Computed values

Q: What does PET-OMAD-S (machine-learned potential) give for LaLuB12 (space group Fm-3m) (remark: doubtful: the cell and its end members may not have kept one structure)?
A: The mixing enthalpy with respect to Pm-3m LuB6 and Pm-3m LaB6 is 1.443 meV per atom.